formula & symmetry & case & method & remark & result \\
\hline
3R-MoS$_{2}$ & - & point defect H$_\text{i}$ & DD-RSH-CAM & a charge may not be stable; a lower state may be missing; not checked against measurements & transition level below conduction band (0/-1) 0.22 eV \\
wurtzite CdS & P6$_{3}$mc, No. 186 & point defect Si$_\text{i}$ & r2SCAN+rVV10 with HSE06 band edges & a lower state may be missing; a charge may not be stable & transition level below conduction band (+1/0) 0.49 eV \\
t-Te & - & point defect Ti$_\text{i}$ & DD-RSH-CAM & an unsure finite-size correction; a lower state may be missing; spin-orbit coupling matters here, and is left out; less sure for a partly filled d or f shell; this method missed its lab check & transition level below conduction band (+2/+1) 0.10 eV \\
H_i defect in amorphous In-Ti oxide, cation ratio In:Ti = 5:1 & - & model 3 (155 atoms/cell) & HSE06 (relaxed in HSE06) & a learned potential made the glass; not checked against measurements; the RPA puts such levels lower in energy & transition level below conduction band (+1/-1, between each charge's most stable site, counting only the hydride at -1) -0.89 eV; transition level below conduction band (+1/-1, between each charge's most stable site) -0.47 eV \\